α-cristobalite SiO2(101) with 4.9 single silanols per nm², surface O atom (bonded to Si, and to Y of the adsorbate; level with the adsorbate-free surface's top heavy atom; one of 2 alike) beside the adsorbed product of the step Y-O-H* + HfCl4 → Y-O-HfCl3* + HCl (earlier: YCp3 binds at O-H and loses Cp as CpH, then H2O replaces the grafted group's Cp with OH, releasing CpH (twice)), coverage 0.61 per nm² by r2SCAN ΔSCF on r2SCAN+rVV10 geometries (remark: its lab check passed, but had no case like this; one OH had gained or lost an atom beforehand, which the equation doesn't show; the product may have lower forms) -> BE(O 1s) relative to E_vac of the surface prior to adsorption (single-line experimental calibration) 536.09 eV, ΔEB(O 1s) relative to the substrate line -1.88 eV, initial-state contribution to the O 1s core-level shift relative to the substrate peak -1.41 eV, final-state component of the O 1s CLS (referenced to the substrate line) -0.47 eV
coherent rutile TiO2/SiO2 multilayer with periodic (100) stacking, 2 and 1 cation planes in turn, stress-free, space group Pnnm, the ideal rutile cell's axes, single domain at 0 K and fixed strain by r2SCAN+rVV10 with PBEsol's Born charges and ε∞ (remark: this method missed its lab check; undoped rutile TiO2 comes out much too soft) -> average static dielectric constant 48.8, total (electronic + ionic) out-of-plane dielectric constant 31.5, εs along a 31.5, zero-frequency dielectric constant for E ∥ b 27.1, static εr along c 87.6
H-passivated Si0.5Ge0.5(100)-2×1 (1 H/dimer atom) at an added O coverage of 13.1 atoms nm⁻², reaction O(g) → O(surface), 1.23 nm² cell by RPBE//r2SCAN+rVV10 (remark: r2SCAN+rVV10 missed its lab check on metals; a rebuilt layer, which a real surface needn't reach; one random arrangement of the alloy) -> mean differential reaction energy over the range from zero to this coverage -6.19 eV
bare TiN(100), reaction IMe → C5H7N2* + H* (by C-H scission, on the surface's metal atoms; IMe = 1,3-dimethylimidazol-2-ylidene), 1.16 nm² cell, gas at 10 Pa by transition-state theory on r2SCAN+rVV10 (remark: this method missed its lab check on sticking probabilities) -> Arrhenius parameter Ea for the rate constant from the adsorbed state at 250 °C 1.34 eV, lg(A/s⁻¹) for the forward reaction of the adsorbed reactant, T = 250 °C 12.6, log10 of the first-order rate constant for reaction of the adsorbed species, in s⁻¹, at 250 °C -0.3, log10 of the rate constant of the reverse reaction in s⁻¹ at 250 °C -0.1, log10 of the reaction probability per impingement at T = 250 °C -3.9
bare (110) face of tungsten, reaction Ta(NtBu)(NMe2)3 → C10H26N4Ta* + H* (by C-H scission; Ta(NtBu)(NMe2)3 = (tert-butylimido)tris(dimethylamido)tantalum) at a full inhibitor layer of (dimethylamino)trimethylsilane (bound by SiMe3(NMe2) → SiC5H14N* + ½ H2; 2.0 per nm²), 1.48 nm² cell by r2SCAN+rVV10 (remark: not checked against measurements; the inhibitors move aside, over an unknown barrier) -> saddle-point energy relative to the isolated reactants 0.67 eV, reaction barrier from the adsorbed state 1.41 eV, shift of the transition-state energy by the inhibitor, inhibited less uninhibited surface, each at its best site 4.70 eV, E(adsorbed products) − E(separated reactants) -0.50 eV
wurtzite GaN with In on 41.7% of the cation sites, stress-free, one quasi-random Ga28In20N48 cell by hybrid DFT (HSE06) (remark: not checked against measurements) -> open-circuit LA velocity along c, vL^D 7.04 km/s
InP (space group P63mc), inversion domain boundary of Holt's type on (10-10), after sliding sideways from the ideal structure by LDA on r2SCAN geometries (remark: not checked against measurements) -> fault energy per unit area 382 mJ/m²
gas-phase dissociation GeCl3(acac)⁺ (rearranged) → GeCl2(acac) + Cl⁺, acac: acetylacetonato by ωB97M-V//ωB97X-D3(BJ) (remark: not checked against measurements) -> dissociation energy (T = 0 K) 7.50 eV
Co + Cd system (two neutral atoms in free space), lowest electronic state found, spin-unrestricted by scalar-relativistic Hartree-Fock (remark: unlike r2SCAN's) -> twice the total spin projection (2S_z) at 1 Å 5, twice the total spin projection (2S_z) at 1.2 Å 3, twice the total spin projection (2S_z) at 1.3 Å 5, twice the total spin projection (2S_z) at 1.4 Å 5, twice the total spin projection (2S_z) at 1.5 Å 3, twice the total spin projection (2S_z) at 1.6 Å 3
VSi2 (space group P6222), migration of a lattice Si atom into a neighboring V_Si site, 2.65 Å jump with fractional vector 0.33, -0.35, 0 by PBEsol + a wind-force scattering model (remark: the same calculation in r2SCAN missed its lab check; the calculated sign isn't robust; its sign is often wrong in transition metals) -> electron-wind coefficient K = Z*_wind ρ for current along the jump (negative for a push along the electron flow) -29 micro-ohm cm
Ir(acac)2* + O* → Ir(CH3C(O)CC(CH3)O)(acac)* + OH* on Ir(211), acac: acetylacetonate by rev-vdW-DF2 (remark: the barrier may be too low, as DFT didn't follow the whole path; the barrier may be far too high, as the path may not begin at the reactant's lowest pose) -> r(C···H) of the scissile bond in the transition structure 1.54 angstrom, dTS(H-O), forming bond 1.09 angstrom, imaginary frequency of the transition state (magnitude, rigid slab) 507 cm-1, net QTAIM charge on the adsorbate in the transition state -0.40 e, zero-point energy correction to the forward activation energy -0.04 eV
Hf0.5Zr0.5O2 in the tetragonal P42/nmc structure with Er replacing 12.5% of the cations, charge-balanced by vacancies on 3.12% of the O sites, stress-free, one quasi-random Hf14Zr14Er4O62 cell by HSE06 on r2SCAN+rVV10 geometries (remark: the same calculation in r2SCAN+rVV10 missed its lab check) -> total energy difference with respect to the polar Pca2_1 polymorph -9.1 meV per formula unit